DFT results

| Crystal | System | Theory | Remark | Stable charge across the gap of Si0.75Ge0.25 [e] |
|---|---|---|---|---|
| interstitial O near the SiO2/Si0.75Ge0.25(001) interface, with Si0.75Ge0.25 strained to match Si | 1.2 Å into the Si0.75Ge0.25 from interface 2, bonded to 2 Si at charge 0 | DFT-r2SCAN | one site in one model; shallow levels aren't counted | 0.00 |